Crystal, System, Method, Remark, Result
"NH2/NH-terminated β-Si3N4(0001) (6.0 NH2 nm⁻², 6.0 NH nm⁻²)", "band of the antisymmetric Si-N stretch of N bonded to Hf and three Si (mixed with the skeletal bend at Si bonded to four N; the higher in wavenumber of 2 such; 4 modes per cell) at the reacting site after the step N-Hf(NH2)(NMe2)2* + NH3 → N-Hf(NH2)2(NMe2)* + HNMe2 (earlier: Hf(NMe2)4 binds at N-H and loses NMe2 as HNMe2, then NH3 replaces the grafted group's NMe2 with NH2, releasing HNMe2), cell area 1.5 nm²", rev-vdW-DF2, not checked against measurements; the product may have lower forms, IR intensity per cell with the field normal to the surface 140 km/mol
"silylated α-cristobalite SiO2(101) (OSiMe3 coverage 2.4 nm⁻², OH coverage 2.4 nm⁻²)", "band of the Si-O stretch of OH bonded to Si (mixed with the motion of the slab's own bonds; 2 modes per cell) at the reacting site before the step O-H* + HfCl4 → O-HfCl3* + HCl, cell area 1.6 nm²", PBEsol, not checked against measurements; one of several forms of this termination, IR intensity per cell with the field normal to the surface 30 km/mol
hydroxyl-terminated α-Al2O3(0001) (15.3 μ-OH/nm²), "band of the Hf-O stretch of O bonded to C and Hf (mixed with the motion of the slab's own bonds; skeletal bend at Al bonded to six O; 2 modes per cell) at the reacting site after the step O-H* + Hf(OMe)4 → O-Hf(OMe)3* + MeOH, cell area 1.4 nm²", PBEsol, "not checked against measurements; the product may have lower forms; less sure, as it couples to atoms that were held", IR intensity per cell with the field normal to the surface 14 km/mol
AlN(10-10) slab with a single H adsorbed on every top-layer N and a single OH on every top-layer Al, "band of the C-H stretch of CH3 bonded to N (the 3rd highest in wavenumber of 3 such; one mode per cell) at the reacting site after the step O-H* + Hf(NMe2)4 → O-Hf(NMe2)3* + HNMe2, cell area 0.9 nm²", PBEsol, not checked against measurements; the product may have lower forms, IR intensity per cell with the field normal to the surface 1.4 km/mol
bare (110)-oriented Mo, "band of the umbrella of CH3 bonded to three Mo (mixed with the antisymmetric deformation of CH3 bonded to three Mo; one mode per cell) at the reacting site after the step OMe* → O* + CH3* (earlier: OMe is adsorbed alone), cell area 1.1 nm²", rev-vdW-DF2, not checked against measurements; the product may have lower forms, IR intensity per cell with the field normal to the surface 11 km/mol
bare Ru(0001), "band of the rock of CH3 bonded to C (the 3rd highest in wavenumber of 4 such; 2 modes per cell) at the reacting site after the step AlMe2(OiPr) → AlMe(OiPr)* + Me*, 1.0 nm² cell", r2SCAN+rVV10, not checked against measurements; the product may have lower forms, IR intensity per cell with the field normal to the surface 1.9 km/mol
"Ir(111), with a quarter layer of O in fcc hollows (2×2)", "band of the C-H stretch of CH bonded to two C and Ru (the lower in wavenumber of 2 such; one mode per cell) at the reacting site after the step Ru(EtCp)2 → C14H17Ru* + H* (Ru(EtCp)2 dissociates at a C-H bond of an ethyl's CH3), cell area 1.0 nm²", rev-vdW-DF2, not checked against measurements; the product may have lower forms, IR intensity per cell with the field normal to the surface 0.9 km/mol
OH-terminated amorphous InGaZnO4 (6.9 OH nm⁻²), "band of the Ga-O stretch of OH bonded to Ga (one mode per cell) at the reacting site before the step O-H* + O-SiMe2(NMe2)* → (O)2SiMe2* + HNMe2 (earlier: SiMe2(NMe2)2 binds at O-H and loses NMe2 as HNMe2), cell area 1.2 nm²", rev-vdW-DF2, "not checked against measurements; one small patch, and a learned potential made the glass", IR intensity per cell with the field normal to the surface 0.2 km/mol
"hydroxylated monoclinic ZrO2(-111), with 4.5 bridging OH per nm²", "band of the rock of CH3 bonded to Si (the higher in wavenumber of 2 such; 3 modes per cell) at the reacting site after the step O-H* + SiMe3(NMe2) → O-SiMe3* + HNMe2, 1.3 nm² cell", PBEsol, not checked against measurements; the product may have lower forms, IR intensity per cell with the field normal to the surface 2.1 km/mol
fully OH-passivated Si(111) (one group on each first-layer atom), "band of the O-H stretch of hydrogen-bonded OH bonded to Si (2 modes per cell) at the reacting site after the step O-H* + MoO2Cl2 → O-MoO2Cl* + HCl, cell area 1.2 nm²", PBEsol, "not checked against measurements; an idealized termination; the product may have lower forms; rough, from few k-points", IR intensity per cell summed over both in-plane directions 1600 km/mol
H-covered GaN(0001), "band of the Ga-H stretch of GaH bonded to three N (2 modes per cell) at the reacting site before the step H* + H* → H2(g) (at two neighbouring top atoms (Ga-H and Ga-H); with H on three top atoms in four), cell area 1.0 nm²", PBEsol, "not checked against measurements; rough, from few k-points", IR intensity per cell summed over both in-plane directions 0.7 km/mol
2×1 reconstruction of clean Si0.25Ge0.75(001), "band of the Ge-H stretch of GeH3 bonded to Si (one mode per cell) at the reacting site after the step GeH4(g) → GeH3* + H* (at the two atoms of one dimer (bare Si and bare Si)), cell area 2.5 nm²", r2SCAN+rVV10, not checked against measurements; the product may have lower forms, IR intensity per cell with the field normal to the surface 26 km/mol
bare (111)-oriented Al, "band of the Mo-Cl stretch of Cl bonded to Mo (one mode per cell) at the reacting site after the step MoO2Cl2 → MoOCl2* + O*, cell area 1.1 nm²", r2SCAN+rVV10, not checked against measurements; the product may have lower forms, IR intensity per cell with the field normal to the surface 7.0 km/mol
bare (0001)-oriented Co, "band of the antisymmetric Co-O stretch of O bonded to three Co and Mo (one mode per cell) at the reacting site after the step MoOCl4 → MoOCl3* + Cl*, cell area 0.8 nm²", rev-vdW-DF2, not checked against measurements; the product may have lower forms, IR intensity per cell with the field normal to the surface 0.0 km/mol
Cl/Ge(100)-(2×1) at 1 ML coverage (one Cl on each dimerized Ge), "band of the Ge-Cl stretch of Cl bonded to Ge (8 modes per cell), cell area 1.3 nm²", r2SCAN+rVV10, not checked against measurements, IR intensity per cell with the field normal to the surface 63 km/mol
clean Si0.75Ge0.25(001)-2×1, "band of the rock of SiH2 bonded to two Si (mixed with the wag of H bonded to two Si; motion of the slab's own bonds; the higher in wavenumber of 2 such; one mode per cell) at the reacting site after the step Si2H6(g) → Si2H5* + H* (at the two atoms of one dimer (bare Si and bare Si)), 2.4 nm² cell", r2SCAN+rVV10, not checked against measurements; the product may have lower forms, IR intensity per cell with the field normal to the surface 2.2 km/mol
OH-terminated amorphous HfO2 (6.7 OH nm⁻²), "band of the Hf-O stretch of OH bonded to two Hf (one mode per cell) at the reacting site after the step O-H* + MoO2Cl2 → O-MoO2Cl* + HCl, cell area 1.2 nm²", r2SCAN+rVV10, "not checked against measurements; one small patch, and a learned potential made the glass; the product may have lower forms; less sure, as it couples to atoms that were held", IR intensity per cell with the field normal to the surface 24 km/mol